Calculated properties

an O vacancy with added S near the interface of Al2O3 on GaN(0001) (0.8 Å into the amorphous Al2O3 from interface 1, the Ga face, (0001), of GaN against Al2O3) was studied in TASK (remark: one site in one model; one charge is only metastable; includes a wider rearrangement of the stack; the same calculation in HSE06 missed its lab check), where its (+2/0) charge transition level above the VBM of GaN equals -0.12 eV.
gaseous V(OH)(OEt)3 (name: triethoxo(hydroxo)vanadium) was studied in binary-encounter-Bethe (BEB) theory on G0W0 levels//ωB97X-D3(BJ) (remark: not checked against measurements), where its electron collisional ionisation rate coefficient in a Maxwellian plasma with kT_e = 2 eV equals 5.2e-16 m³/s, its electron collisional ionisation rate coefficient in a Maxwellian plasma with kT_e = 3 eV equals 4.6e-15 m³/s, its electron collisional ionisation rate coefficient in a Maxwellian plasma with kT_e = 5 eV equals 3.3e-14 m³/s and its electron collisional ionisation rate coefficient in a Maxwellian plasma with kT_e = 10 eV equals 1.8e-13 m³/s.
Within one-shot HSE06 on r2SCAN+rVV10 orbitals and geometries, a free-standing (-111) film of 6 cation layers cut from monoclinic (P21/c) Hf0.5Zr0.5O2 (Hf and Zr in alternate planes, bare, doped with 2 Sc for Hf and 1 O vacancy per 44 Å² cell, dopants in the second cation layer) (remark: the same calculation in r2SCAN+rVV10 missed its lab check; includes a move of the O vacancy to the surface) is found to have a ΔE_seg from the slab center, negative if favorable of -0.283 eV per Sc.
the gas-to-solid reaction forming one W(s) from WOCl₄(g) and 1/2 CH₃CH(CH₃)OH(g), with 3/2 CO(g) and 4 HCl(g) as by-products was studied in CCSD(T) with measured sublimation enthalpies, where its ΔH(298 K) of reaction equals 2.78 eV.